When the reaction MoO2Cl2(g) + 10 SiH2Cl2(g) → MoSi2(s) + 5 SiHCl3(g) + SiCl2(g) + 2 SiO(g) + 5 H2(g) + 5 HCl(g) is calculated with rev-vdW-DF2 (remark: this method missed its lab check, putting depositions too far uphill), the ΔE_rxn (electronic) is 4.92 eV, the ΔG at 200 °C with each gas at 1 bar is 0.77 eV, the ΔG at 300 °C with each gas at 1 bar is -0.01 eV and the ΔG at 400 °C with each gas at 1 bar is -0.80 eV.
When a substitutional scandium impurity at the hafnium site neighboring a substitutional yttrium impurity at the hafnium site in m-HfO₂ (charge -1, spin 1/2, about C1 symmetry, nucleus: Sc with 7 O at 2.06 to 2.26 Å, part of the defect, 2.15 Å from the atom with the most spin) is calculated with HSE06 (remark: not checked against measurements; this charge is never the stable one), the scandium-45 quadrupole coupling constant (QCC) is 7.93 MHz and the EFG asymmetry parameter η is 0.25.
When the gas-phase dissociative ionization e⁻ + Rh(iPr-amd)(C2H4) → Rh(iPr-amd) + C2H4⁺ + 2 e⁻ (iPr-amd: N,N'-diisopropylacetamidinato) is calculated with PBE0-D3(BJ)//ωB97X-D3(BJ) (remark: not checked against measurements; a ground state's spin is unsure), the thermochemical onset at 0 K is 12.22 eV.
We ran r2SCAN on P on Ge's site next to a vacancy of Ge in zinc-blende SiGe [F-43m] (an ordered alloy, net spin 0 μB at charge +1 and 1 μB at charge 0, in a metastable form at charge 0) (remark: the same atoms are lower as another defect; this method missed its lab check) and found that its transition level ε(0/+) measured from the VBM is 0.02 eV and its transition level ε(0/+) measured down from the CBM is 0.76 eV.
We ran r2SCAN+rVV10//rev-vdW-DF2 on CH₃C(CH₂)NCH on the Ni/Si-terminated NiSi(010) surface (b < a < c setting) (remark: the same calculation in rev-vdW-DF2 missed its lab check) and found that its ΔEf (vs. CH₄(g), NH₃(g), H₂(g)) is 3.31 eV.
When Ti_1 on Nb(110) is calculated with transition-state theory on r2SCAN+rVV10 (remark: this method missed its lab check on barriers; functionals disagree on its spin; only a scale, as the barrier is under 3 kT), the surface-diffusion hop rate per path, lowest-barrier direction, 250 °C is 1.2e+11 s⁻¹ and the surface-diffusion hop rate per path, lowest-barrier direction, 400 °C is 2.2e+11 s⁻¹.
When an O atom (of a hydroxyl; neighbours Ga at 1.89 Å (which has 4 O), Ga at 2.11 Å (5 O); H at 0.971 Å; 0.97 Å from the defect) at interstitial H (charge +1; as a hydroxyl; nearest metals Ga at 2.4 Å, Ga at 2.5 Å, Ga at 3.2 Å, Ga at 3.2 Å and In at 3.5 Å) in amorphous In-Ga-Zn oxide (In:Ga:Zn = 2:3:1) (1 eV broadening, energy scale calibrated to ZnO's measured peak) is calculated with LAK with a full core hole on r2SCAN geometries (remark: not checked against measurements; a learned potential made the glass; includes a lasting rearrangement of the glass), the oxygen K-edge photoabsorption cross section at peak 1 of 2 is 1.65 Mb and the σ_abs at O K-edge peak 2 of 2 is 0.47 Mb.
When the band of the rock of CH3 bonded to C (the 3rd highest in wavenumber of 3 such; one mode per cell) at the reacting site after the step O-H* + Mo(NtBu)2(NMe2)2 → O-Mo(NtBu)2(NMe2)* + HNMe2 on (101) surface of α-cristobalite SiO₂ with 4.9 Q³ silanols/nm² (1.6 nm² cell) is calculated with r2SCAN+rVV10 (remark: not checked against measurements; the product may have lower forms; less sure, as it couples to atoms that were held), the out-of-plane IR intensity per cell is 0.9 km/mol.
We ran TASK on r2SCAN geometries on the F-43m phase of BP with C-for-B substitution at 3.12% of the B positions (doping level 1.3×10²¹ cm⁻³) (periodic array of neutral dopants, at the undoped r2SCAN lattice, no spin-orbit coupling) (remark: not checked against measurements) and found that its dopant-induced VB edge shift (host-core reference) is -0.086 eV, its Bloch character retained by the valence band edge is 99 %, its C character of the VBM is 1.2 %, its CBM shift upon doping, with host-core alignment is -0.142 eV, its retained spectral weight at the conduction band minimum (CBM) is 93 % and its fraction of the conduction band edge state on carbon is 4.2 %.
When an H atom (neighbours Ga at 1.65 Å (which has 4 O), Zn at 1.68 Å (3 O); nearest O at 2.63 and 2.65 Å) at an O vacancy holding two H (charge +2; as one H on metal and a hydroxyl; the missing O was bonded to 2 Ga and 1 Zn; nearest metals Zn at 1.7 Å, Ga at 1.8 Å, Ga at 3.1 Å, Ga at 3.3 Å and Ga at 3.3 Å) in a-GaZnO (Ga:Zn = 2:1) is calculated with HSE06 on r2SCAN geometries (remark: such values missed their lab check, which had only other elements; a learned potential made the glass; includes a lasting rearrangement of the glass), the ²H quadrupole coupling C_Q (eQV_zz/h) is 0.085 MHz and the EFG asymmetry parameter η is 0.28.
We ran r2SCAN+rVV10 on amorphous Si2N2O with 1.7 NH2, 3.4 OH and 3.4 NH per nm², after adsorbing 0.8 HF per nm² (1.18 nm² cell) (remark: a rebuilt layer, which a real surface needn't reach; from a provisional projection; one patch of a glass that a learned potential made; the starting surface has a lower form) and found that its ⟨ICOHP⟩ of intact N–Si back bonds, before modification, surface N sites taking up 1 added H is -8.30 eV and its bond-averaged ICOHP for intact back bonds from surface N with 1 added H to neighboring Si, after modification is -8.77 eV.
We ran LAK on r2SCAN geometries on a Ga atom (bonded to 4 O; 3.86 Å from the defect) at an O vacancy with one H 2.1 Å away (charge -1; as H on metal; the missing O was bonded to 1 Ga and 2 Zn; the metals nearest to the vacant site are Zn at 1.4 Å, Ga at 1.6 Å, Zn at 2.8 Å, Zn at 3.4 Å and Zn at 3.6 Å) in amorphous InGaZnO4 (remark: such values missed their lab check; a learned potential made the glass; metals trap two of the electrons, and in HSE06 such forms are almost never as stable as charge +1) and found that its ⁷¹Ga C_Q is -16.2 MHz.